Simulation summary

## Ni4Pt3Zn (C2)
r2SCAN results
states at the Fermi level per eV per atom of its element (Ni 3d): 1.32
states at the Fermi level per eV per atom of its element (Pt 5d): 0.61
states at the Fermi level per eV per atom of its element (Zn 3d): 0.011

## Ag6ZnAl (P-6m2)
r2SCAN results
states at the Fermi level per eV per atom of its element (Ag 4d): 0.047
states at the Fermi level per eV per atom of its element (Zn 3d): 0.004
states at the Fermi level per eV per atom of its element (Al 3p): 0.53

## La3Au2Al4 (C2/m)
r2SCAN results
states at the Fermi level per eV per atom of its element (La 5d): 1.20
states at the Fermi level per eV per atom of its element (La 4f): 0.094
states at the Fermi level per eV per atom of its element (Au 5d): 0.11
states at the Fermi level per eV per atom of its element (Al 3p): 0.49

## zirconium disilicide (ZrSi2) (Cmcm)
r2SCAN results
states at the Fermi level per eV per atom of its element (Zr 4d): 0.39
states at the Fermi level per eV per atom of its element (Si 3p): 0.096

## LaCu5Ga7 (Imm2)
r2SCAN results
states at the Fermi level per eV per atom of its element (La 5d): 0.46
states at the Fermi level per eV per atom of its element (La 4f): 0.099
states at the Fermi level per eV per atom of its element (Cu 3d): 0.080
states at the Fermi level per eV per atom of its element (Ga 4s): 0.065
states at the Fermi level per eV per atom of its element (Ga 4p): 0.21

## Sr2Cu6P5 (I4/mmm)
r2SCAN results
states at the Fermi level per eV per atom of its element (Sr 4d): 0.12
states at the Fermi level per eV per atom of its element (Cu 3d): 0.11
states at the Fermi level per eV per atom of its element (P 3p): 0.25

## Hf4Zn2In5 (P2/m)
r2SCAN results
states at the Fermi level per eV per atom of its element (Hf 5d): 0.50
states at the Fermi level per eV per atom of its element (Zn 3d): 0.012
states at the Fermi level per eV per atom of its element (In 5s): 0.009
states at the Fermi level per eV per atom of its element (In 5p): 0.12

## Sr5Ag2N (Fmmm)
r2SCAN+rVV10 results
states at the Fermi level per eV per atom of its element (Sr 4d): 0.72
states at the Fermi level per eV per atom of its element (Ag 4d): 0.023
states at the Fermi level per eV per atom of its element (N 2p): 0.22

## Y2AlGe3 (Pnma)
r2SCAN results
states at the Fermi level per eV per atom of its element (Y 4d): 0.53
states at the Fermi level per eV per atom of its element (Al 3p): 0.13
states at the Fermi level per eV per atom of its element (Ge 4s): 0.027
states at the Fermi level per eV per atom of its element (Ge 4p): 0.23

## IrPt2Ga8 (C2/m)
r2SCAN results
states at the Fermi level per eV per atom of its element (Ir 5d): 0.29
states at the Fermi level per eV per atom of its element (Pt 5d): 0.20
states at the Fermi level per eV per atom of its element (Ga 4s): 0.055
states at the Fermi level per eV per atom of its element (Ga 4p): 0.19

## MgZn5 (Cmmm)
r2SCAN results
states at the Fermi level per eV per atom of its element (Zn 3d): 0.007

## Y3CuAg2 (P4/mmm)
r2SCAN results
states at the Fermi level per eV per atom of its element (Y 4d): 0.75
states at the Fermi level per eV per atom of its element (Cu 3d): 0.099
states at the Fermi level per eV per atom of its element (Ag 4d): 0.052

## CaY3Pt4 (I4/mmm)
r2SCAN results
states at the Fermi level per eV per atom of its element (Ca 3d): 0.25
states at the Fermi level per eV per atom of its element (Y 4d): 0.52
states at the Fermi level per eV per atom of its element (Pt 5d): 0.17

## CrB-type CaSi (Cmcm)
r2SCAN results
states at the Fermi level per eV per atom of its element (Ca 3d): 0.42
states at the Fermi level per eV per atom of its element (Si 3p): 0.19

## Sc4CoGe8 (Pmm2)
r2SCAN results
states at the Fermi level per eV per atom of its element (Sc 3d): 0.52
states at the Fermi level per eV per atom of its element (Co 3d): 0.91
states at the Fermi level per eV per atom of its element (Ge 4s): 0.031
states at the Fermi level per eV per atom of its element (Ge 4p): 0.25

## Ti4GaAl5 (P4/m)
r2SCAN results
states at the Fermi level per eV per atom of its element (Ti 3d): 1.04
states at the Fermi level per eV per atom of its element (Ga 4s): 0.033
states at the Fermi level per eV per atom of its element (Ga 4p): 0.22
states at the Fermi level per eV per atom of its element (Al 3p): 0.16

## YIrPtGe2 (P4/nmm)
r2SCAN results
states at the Fermi level per eV per atom of its element (Y 4d): 0.58
states at the Fermi level per eV per atom of its element (Ir 5d): 0.28
states at the Fermi level per eV per atom of its element (Pt 5d): 0.21
states at the Fermi level per eV per atom of its element (Ge 4s): 0.065
states at the Fermi level per eV per atom of its element (Ge 4p): 0.24

## Nb3Mo2 (I4/mmm)
r2SCAN results
states at the Fermi level per eV per atom of its element (Nb 4d): 0.47
states at the Fermi level per eV per atom of its element (Mo 4d): 0.54

## Nb3WSe2S6 (Imm2)
r2SCAN+rVV10 results
states at the Fermi level per eV per atom of its element (Nb 4d): 0.68
states at the Fermi level per eV per atom of its element (W 5d): 0.60
states at the Fermi level per eV per atom of its element (Se 4p): 0.090
states at the Fermi level per eV per atom of its element (S 3p): 0.11

## MgCoSi2 (Cmcm)
r2SCAN results
states at the Fermi level per eV per atom of its element (Co 3d): 0.54
states at the Fermi level per eV per atom of its element (Si 3p): 0.26

## MoPt3Zn2 (P4/mmm)
r2SCAN results
states at the Fermi level per eV per atom of its element (Mo 4d): 1.10
states at the Fermi level per eV per atom of its element (Pt 5d): 0.30
states at the Fermi level per eV per atom of its element (Zn 3d): 0.010

## Y3Rh2Si4 (C2/m)
r2SCAN results
states at the Fermi level per eV per atom of its element (Y 4d): 0.67
states at the Fermi level per eV per atom of its element (Rh 4d): 0.44
states at the Fermi level per eV per atom of its element (Si 3p): 0.23

## SrMg9Al3 (C2/m)
r2SCAN results
states at the Fermi level per eV per atom of its element (Sr 4d): 0.65
states at the Fermi level per eV per atom of its element (Al 3p): 0.36

## Ag6MnGeS8 (F-43m)
r2SCAN results
states at the Fermi level per eV per atom of its element (Ag 4d): 0.27
states at the Fermi level per eV per atom of its element (Mn 3d): 0.90
states at the Fermi level per eV per atom of its element (Ge 4s): 0.003
states at the Fermi level per eV per atom of its element (Ge 4p): 0.019
states at the Fermi level per eV per atom of its element (S 3p): 0.59